{"formula": "FeGa3", "sg": "P42/mnm", "xc": "r2SCAN+rVV10", "bulk modulus B [GPa]": 122}
{"formula": "Mg2Ag5Ga3", "sg": "No. 15", "xc": "DFT (r2SCAN)", "bulk modulus B [GPa]": 79}